Computed values

r2SCAN meta-GGA gives NaPb (R-3m) a density of 6.71 g/cm^3, a ΔE vs. competing phases of 48 meV/atom, an atomization energy per atom of 2.17 eV atom⁻¹ and a DOS at the Fermi level of 0.10 per eV per atom.
r2SCAN meta-GGA predicts that NaScHfO4 (Cmc21) has a density of 6.09 g/cm^3, a ΔE vs. competing phases of 77 meV/atom and an atomization energy per atom of 6.60 eV atom⁻¹.
r2SCAN+rVV10 gives InLiGe2P4 (I-4) a density of 3.82 g/cm^3, a ΔE vs. competing phases of 2 meV/atom and an atomization energy per atom of 3.59 eV atom⁻¹.
r2SCAN meta-GGA gives CaSbTe (P4/nmm) a density of 4.56 g/cm^3, an atomization energy per atom of 3.24 eV atom⁻¹ and a DOS at the Fermi level of 0.491 per eV per atom.
r2SCAN meta-GGA predicts that Sn4Ru4La3 (I-43m) has a density of 8.24 g/cm^3, a ΔE vs. competing phases of 57 meV/atom, an atomization energy per atom of 5.05 eV atom⁻¹ and a DOS at the Fermi level of 0.94 per eV per atom.
r2SCAN meta-GGA predicts that ferrous oxide (C2/c) has a density of 5.15 g/cm^3, a ΔE vs. competing phases of 173 meV/atom, an atomization energy per atom of 5.02 eV atom⁻¹ and a DOS at the Fermi level of 0.09 per eV per atom. As measured, FeO (Fm-3m) has a cohesive energy of 933 kJ/mol, or 4.83 eV per atom (internal energy at 298 K, from thermochemical data). As measured, FeO (wüstite, NaCl type, Fm-3m) has a density of 5.7 g/cm³ (iron-deficient Fe1-xO).
r2SCAN+rVV10 predicts that Rb2Zn3TeS3 (Cc) has a density of 4.22 g/cm^3, a ΔE vs. competing phases of 32 meV/atom and an atomization energy per atom of 3.10 eV atom⁻¹.
r2SCAN+rVV10 predicts that CrMgSb (P4/nmm) has a density of 5.26 g/cm^3, an atomization energy per atom of 3.06 eV atom⁻¹ and a DOS at the Fermi level of 0.075 per eV per atom.
DFT (PBE) gives PtLaAs (I4/mmm) a density of 10.03 g/cm^3, a ΔE vs. competing phases of 357 meV/atom, an atomization energy per atom of 5.20 eV atom⁻¹ and a DOS at the Fermi level of 0.91 per eV per atom.
DFT (PBE) predicts that Cr4Mn3LaO12 (Im-3) has a density of 5.71 g/cm^3, a ΔE vs. competing phases of 11 meV/atom and an atomization energy per atom of 5.56 eV atom⁻¹.
r2SCAN+rVV10 gives calcite lutetium orthoborate (R-3c) a density of 6.96 g/cm^3, a ΔE vs. competing phases of 21 meV/atom and an atomization energy per atom of 7.25 eV atom⁻¹. In experiments on LuBO3 (phase not stated), the density is 6.9 g/cm³.
r2SCAN meta-GGA predicts that CsPbO(CO3) (P1) has a density of 5.59 g/cm^3, a ΔE vs. competing phases of 57 meV/atom and an atomization energy per atom of 4.71 eV atom⁻¹.
r2SCAN+rVV10 predicts that 1T-Sc2CCl2 has a density of 3.18 g/cm^3, a ΔE vs. competing phases of -59 meV/atom and an atomization energy per atom of 5.63 eV atom⁻¹.
DFT (PBE) gives CoNiS4 (P21/c) a density of 4.74 g/cm^3, a ΔE vs. competing phases of 57 meV/atom, an atomization energy per atom of 3.97 eV atom⁻¹ and a DOS at the Fermi level of 0.53 per eV per atom.
r2SCAN meta-GGA predicts that BiRhSc (Pnma) has a density of 9.61 g/cm^3, a ΔE vs. competing phases of 93 meV/atom, an atomization energy per atom of 4.56 eV atom⁻¹ and a DOS at the Fermi level of 0.44 per eV per atom.
r2SCAN meta-GGA gives SmLiSe2 (I41/amd) a density of 5.32 g/cm^3 and a ΔE vs. competing phases of 12 meV/atom.
r2SCAN meta-GGA predicts that OsNiRe (Ama2) has a density of 18.47 g/cm^3, a ΔE vs. competing phases of 4 meV/atom, an atomization energy per atom of 6.84 eV atom⁻¹ and a DOS at the Fermi level of 0.45 per eV per atom.
r2SCAN+rVV10 predicts that RbPCl6 (R-3m) has a density of 2.53 g/cm^3, a ΔE vs. competing phases of 40 meV/atom and an atomization energy per atom of 2.69 eV atom⁻¹.
r2SCAN meta-GGA gives cobalt(IV) oxide (I41/amd) a density of 5.30 g/cm^3, a ΔE vs. competing phases of 170 meV/atom, an atomization energy per atom of 4.42 eV atom⁻¹ and a DOS at the Fermi level of 0.31 per eV per atom.
r2SCAN meta-GGA gives FeCoRuGe (P21/m) a density of 9.52 g/cm^3, a ΔE vs. competing phases of 90 meV/atom, an atomization energy per atom of 5.05 eV atom⁻¹ and a DOS at the Fermi level of 0.31 per eV per atom.
r2SCAN meta-GGA predicts that OsLi4O5 (C2/c) has a density of 5.79 g/cm^3 and an atomization energy per atom of 4.69 eV atom⁻¹.
r2SCAN+rVV10 predicts that BeNaN (Cmce) has a density of 2.39 g/cm^3, a ΔE vs. competing phases of -42 meV/atom and an atomization energy per atom of 4.05 eV atom⁻¹.
r2SCAN+rVV10 gives Au3Rb5O2 (Pbam) a density of 6.03 g/cm^3, a ΔE vs. competing phases of 10 meV/atom and an atomization energy per atom of 2.92 eV atom⁻¹.
r2SCAN+rVV10 gives Mn4RbAs3 (R3m) a density of 4.84 g/cm^3 and an atomization energy per atom of 3.47 eV atom⁻¹.
r2SCAN meta-GGA predicts that Fe4SiP3 (Pm) (spin-unpolarized) has a density of 6.48 g/cm^3, an atomization energy per atom of 4.52 eV atom⁻¹ and a DOS at the Fermi level of 0.375 per eV per atom.
DFT (PBE) predicts that Cr2BaP2 (I4/mmm) has a density of 5.19 g/cm^3, a ΔE vs. competing phases of -16 meV/atom, an atomization energy per atom of 4.11 eV atom⁻¹ and a DOS at the Fermi level of 0.67 per eV per atom.
r2SCAN meta-GGA predicts that Ga2NiY6 (Immm) has a density of 5.19 g/cm^3, a ΔE vs. competing phases of 25 meV/atom, an atomization energy per atom of 4.32 eV atom⁻¹ and a DOS at the Fermi level of 0.57 per eV per atom.
r2SCAN+rVV10 predicts that WCuBa2O6 (I4/mmm) has a density of 7.72 g/cm^3, a ΔE vs. competing phases of -1 meV/atom and an atomization energy per atom of 5.98 eV atom⁻¹.
r2SCAN meta-GGA gives RhKTe2 (P-3m1) a density of 5.84 g/cm^3.
r2SCAN meta-GGA gives AlHF4 (R3) a density of 2.28 g/cm^3 and an atomization energy per atom of 4.68 eV atom⁻¹.
r2SCAN+rVV10 gives Rb3BAs2 (C2/c) a density of 3.41 g/cm^3, a ΔE vs. competing phases of -44 meV/atom and an atomization energy per atom of 2.99 eV atom⁻¹. Experiment gives it a density of 3.334 g/cm³ (monoclinic, single crystal, X-ray density).
r2SCAN meta-GGA predicts that LuAlCO (P63mc) has a density of 7.52 g/cm^3, a ΔE vs. competing phases of -1 meV/atom and an atomization energy per atom of 6.48 eV atom⁻¹.